DFT results

Crystal, Space group, System, Theory, Remark, "Change in the relaxed work of separation per As atom (its segregation energy from the crystal to the new surface, negative if it embrittles) [eV]", Relative change in the relaxed work of separation (from the pure crystal's) [%]
Cu (copper), No. 225, "cleavage fracture on a (100) plane decorated with As_Cu substitutional defects, 3.92 As atoms/nm² (1 per 4 primitive surface cells), charge-neutral supercell, cleaved between atomic layers 1.79 Å apart", PBEsol on rescaled r2SCAN geometries, the same calculation in r2SCAN missed its lab check, -1.11, -19.1